When Mg$_5$ZnSn$_6$Sb$_{12}$ in P1 is calculated with r2SCAN, the V/N is 34.2 Å³/atom.

When Cu$_4$CdSn in P6$_3$mc is calculated with r2SCAN, the total magnetic moment per atom is 0.00 μB per atom.

We ran HSE06 on Cd2HfNbO6 in R3 and found that its computed electronic band gap is 3.33 eV.

We ran r2SCAN+rVV10 on Ca$_4$SnTe$_5$ in I4/m and found that its elastic shear modulus is 26 GPa and its Young's modulus is 66 GPa.

When C15 LuCo$_2$ (spin polarization neglected) is calculated with r2SCAN, the formation energy per atom is -0.04 eV per atom.

When ZnSn2O3 in Cmc21 is calculated with HSE06, the V/N is 17.9 Å³/atom.

We ran r2SCAN+rVV10 on AlSi2C2N in P3m1 and found that its total magnetic moment per atom is 0.00 μB per atom.

We ran r2SCAN on Mg$_3$SnN in Pm-3m and found that its formation energy per atom is -0.49 eV per atom.